First-principles data

HfScTi4Zr2 (space group Amm2); MACE-MPA-0 (machine-learned potential); shear modulus (Hill average): 37.95 GPa; Young's modulus (Hill average): 101.7 GPa; highest zone-centre vibration of the computed cell: 193.8 cm⁻¹; energy of mixing from ScHfZr6 and ScHfTi6 in the Amm2 structure: 19.29 meV/atom; Poisson's ratio (Hill average): 0.340; longitudinal speed of sound in a polycrystal: 5.032 km/s